DFT results

crystal & functional & remark & log10 of the forward reaction rate per site in s⁻¹ at unit coverages and 200 °C & log10 of the forward reaction rate per site in s⁻¹ at unit coverages and 300 °C & log10 of the forward reaction rate per site in s⁻¹ at unit coverages and 400 °C & common logarithm of the rate constant of the back reaction in s⁻¹ per site, at 300 °C and unit coverages \\
\hline
Al(CH$_3$)$_2$(a) + MoCl$_4$(a) → Al(CH$_3$)$_2$Cl(a) + MoCl$_3$(a) on a Mo(110) surface & harmonic transition-state theory on RPBE//rev-vdW-DF2 & close to its periodic image, so may depend on the cell's size; only an estimate, as no saddle converged & 6.5 & 7.5 & 8.2 & 13.1 \\